DFT results

With r2SCAN+rVV10, we obtain for the reaction Mg-O-H* + InMe3 → Mg-O-InMe2* + CH4 (next cycle's ligand exchange; following O-H* + MgCp2 → O-Mg(C5H5)* + CpH and then O-Mg(C5H5)* + H2O → O-Mg(OH)* + CpH; the grafted Mg is bonded to two O and one OH of the surface) on α-cristobalite SiO₂(101) surface with 4.9 single silanol groups/nm² (1.63 nm² cell) (remark: this method missed its lab check on barriers; the reference surface relaxed to a lower form; the starting fragment isn't quite the equation's) an intrinsic activation energy (adsorbed state to transition state) of 0.30 eV, an E(TS) − E(separated reactants) of -0.86 eV and a reverse activation barrier E_a,r with respect to the adsorbed products of 1.52 eV.
With r2SCAN+rVV10, we obtain for the reaction SnCl4(g) → SnCl3* + Cl* (dissociative adsorption; SnCl3 goes to the Ge rest atom and Cl to the Ge adatom) at an adatom and the nearest rest atom (bare Ge and bare Ge) on bare Ge(111)-(2×2) surface with adatoms (1.66 nm² cell) (remark: this method missed its lab check on barriers) a ΔE‡ (from the adsorbed state) of 0.04 eV, an apparent barrier referenced to separated reactants of -1.18 eV and a reverse activation energy of 0.86 eV.